Calculated properties

We ran r²SCAN on tetragonal GdRhIn₅ [P4/mmm] and found that its bulk modulus B0 is 78 GPa.